{"compound": "O vacancy with 2 Al in place of 2 Hf beside it near the interface of monoclinic HfO2(001) on amorphous SiO2", "system": "0.7 Å from interface 1, on the monoclinic HfO₂ side", "method": "HSE", "remark": "one site in one model", "net spin moment of the cell at charge +1 [μ_B]": 1, "peak single-atom spin from Hirshfeld population analysis, on O, in the +1 charge state [μ_B]": 0.70}
{"compound": "a-HfO₂ with an OH site density of 6.7 sites/nm²", "system": "reaction O-H* + HfI4 → O-HfI3* + HI at a full inhibitor layer of acetylacetone (enol) (bound by Hacac + OH* → C5H7O2* + H2O; 3.3 per nm²), less one molecule per cell,, 1.19 nm² periodic slab, gas held at 10 Pa", "method": "transition-state theory on HSE06-D3(BJ)//r²SCAN+rVV10", "remark": "not checked against measurements; an unconfirmed saddle; one patch of a glass that a learned potential made; the separated products may be too high; with estimated vibrations", "log₁₀ of the net reaction rate per surface site (s⁻¹) at 150 °C, side reactions ignored": -2.8, "log₁₀ of the net reaction rate per surface site (s⁻¹) at 250 °C, side reactions ignored": 0.2, "log₁₀ of the net reaction rate per surface site (s⁻¹) at 350 °C, side reactions ignored": 2.3}